DFT results

Calculations on Pb on Hf's site in HfZrO4 in P-1 (an ordered alloy) with r2SCAN with HSE06 band edges (remark: spin-orbit coupling matters here, and is left out; the host's gap may be too narrow; the carriers probably lie mostly on the host's atoms) yield an ε(0/2−) − E_v of 3.03 eV and an E_c − ε(0/2−) of 2.35 eV.

With HSE06, we obtain for an iridium-for-hafnium substitution in monoclinic hafnium oxide (global-minimum configuration found for each charge state) (remark: the spin is unsure; not checked against measurements) an ε(1+/0) − E_v of 1.64 eV, a ∂(ε(+1/0) − E_VBM)/∂P of 24 meV/GPa and a rate of change with pressure of E_C − E_T for the (+1/0) level of -23 meV/GPa.